Computed values

beta-gallium sesquioxide (space group C2/m, #12), Cr atom occupying a Ga lattice site, Ga site with 6 O ligands, mean bond length 2.00 Å, net spin moment 2 μB when the charge is +1 and 3 μB when it is 0; HISS; ΔQ (+1/0): 1.51 amu^½ Å; ΔR$_{max}$ between charge states +1 and 0: 0.12 Å
interstitial H near the Si$_{3}$N$_{4}$/Si(001) interface, d = 8.5 Å into Si from interface 1, 2-fold Si coordination for q = +1, 1-fold for q = -1; HSE06 hybrid DFT (remark: one site in one model; this method missed its lab check; includes rebonding); ΔQ (+1/-1): 4.6 amu^½ Å
monoclinic ZrO2 (space group P21/c), Te on O's site, on the O site with 4 Zr neighbours at a mean 2.21 Å, net spin 1 μB at charge +5 and 0 μB at charge +4, in a metastable form at charge +5; HSE06 hybrid DFT (remark: it has rearranged away from the named sites; one charge is never the lowest (negative U); an unsure charge correction); ΔQ (+5/+4): 3.07 amu^½ Å; ΔR$_{max}$ between charge states +5 and +4: 0.19 Å
α-aluminum(III) oxide (space group R$\bar{3}$c, #167), P atom occupying an O lattice site, μ$_{tot}$(q = +5) = 0 μB, μ$_{tot}$(q = +4) = 1 μB; HISS (remark: it has rearranged away from the named sites; an unsure charge correction); ΔQ (+5/+4): 1.54 amu^½ Å; ΔR$_{max}$ between charge states +5 and +4: 0.15 Å